| formula | space group | system | theory | remark | result |
|---|---|---|---|---|---|
| Sr2Pt4Al3Si | C222 | neutral Si interstitial, 30-atom cell | HSE | - | density of states within about 0.4 eV of the Fermi energy 0.357 states/eV per atom |
| Ta3AlC2 | P63/mmc | Mg substituting for Al, 12.5% Mg | GGA-PBEsol | - | density of states within about 0.4 eV of the Fermi energy 0.242 states/eV per atom |
| Ag2Cu4O7F | C2, monoclinic | distant pair | r2SCAN+rVV10 | - | density of states within about 0.4 eV of the Fermi energy 0.442 states/eV per atom; defect pairing energy (negative when pairing is favourable) -0.148 eV |
| Ta2NbB6 | P-31m, trigonal | neutral vacant Ta site, 27-atom simulation cell | HISS | - | density of states within about 0.4 eV of the Fermi energy 0.189 states/eV per atom |
| MoRh6Ge | P4/mmm, tetragonal | - | r²SCAN | - | density of states within about 0.4 eV of the Fermi energy 0.649 states/eV per atom |
| Ti2Ru3IrAl2 | P4/mmm, tetragonal | - | r²SCAN | - | density of states within about 0.4 eV of the Fermi energy 0.311 states/eV per atom |
| Ba3Mg3CuAu2 | P-62m, hexagonal | - | mBEEF | - | density of states within about 0.4 eV of the Fermi energy 0.679 states/eV per atom |
| Au3In3S3Te2Se | Cm, monoclinic | - | GAM | doubtful: this method may have relaxed the cell to another structure than the given one | density of states within about 0.4 eV of the Fermi energy 0.278 states/eV per atom; ΔH_mix relative to AuInSTe (R3m) and AuInSSe (R3m) -1.697 meV per atom |
| Sc4As3Te | Cmmm | P substituting for Te, 1 in 4 | GGA-PBEsol | - | density of states within about 0.4 eV of the Fermi energy 0.248 states/eV per atom |
| LiNi2Si | Fm-3m, cubic | - | AM05 | - | density of states within about 0.4 eV of the Fermi energy 0.544 states/eV per atom |
| Cu3Au-type TiPt3 | - | Pt-site Zr, 16.7% Zr-doped | optB88-vdW | - | density of states within about 0.4 eV of the Fermi energy 0.788 states/eV per atom |
| YPdAu4 | R3m, rhombohedral | Pd-site Pt, 25% Pt-doped | LDA | - | density of states within about 0.4 eV of the Fermi energy 0.420 states/eV per atom |